First-principles data

| Compound | Space group | Functional | Remark | Result |
|---|---|---|---|---|
| Sr₆Cu₂AuBi₃ | Immm, No. 71 | HSE06 | - | computed band gap 0.35 eV |
| RuIr₂Cu | P4/mmm, No. 123 | HSE06 | - | formation energy 0.08 eV per atom |
| pyrochlore Lu₂Sn₂O₇ | - | r2SCAN+rVV10 | - | volume 12.3 Å³ per atom |
| MoIn | P2₁/m, No. 11 | r²SCAN | - | volume 18.6 Å³ per atom |
| Ta₂Ti₂GeSi | P4mm, No. 99 | SevenNet-0 (machine-learned potential) | - | elastic constant C44 54.77 GPa; Poisson's ratio (Hill average) 0.389 |
| Rb₂SeBr₄ | I4/mmm, No. 139 | evGW0@PBEsol | - | computed smallest direct gap 4.481 eV |
| InAl₂P₃ | I4̄m2, No. 119 | PET-OMat-S (machine-learned potential) | - | volume 22.5 Å³ per atom |
| Ge5SSe2Te2 | Cm | r²SCAN | without LO-TO splitting | highest zone-center phonon frequency 256 cm⁻¹ |